First-principles data

When an O atom (bonded to 1 In, 1 Ga and 1 Zn; 2.59 Å from the defect) at an O vacancy holding one H (charge +1; as H on metal; the missing O was bonded to 2 In and 2 Ga; nearest metals Ga at 1.9 Å, In at 2.2 Å, Ga at 2.6 Å, In at 2.8 Å and In at 3.5 Å) in amorphous InGaZnO4 quenched at 270 K/ps is calculated with LAK on r2SCAN geometries (remark: such values missed their lab check; a learned potential made the glass), the ¹⁷O C_Q is 5.35 MHz.